Calculated properties

Calculations on PdTeO₃ (space group No. 11) with r2SCAN+rVV10 yield a smallest first-neighbour distance of tellurium of 1.891 Å and a maximum first-shell bond length around tellurium of 1.962 Å.

With DFT (PBEsol), we obtain for SnGe4Te5 (space group Cm) a smallest first-neighbour distance of tellurium of 2.837 Å and a maximum first-shell bond length around tellurium of 3.235 Å.